Task: estimate the HSE06 result for La_{Sr} in monoclinic strontium pyrovanadate (#12).
Answer: (+/0) charge transition level above the VBM 4.22 eV and (+/0) charge transition level below the CBM 0.67 eV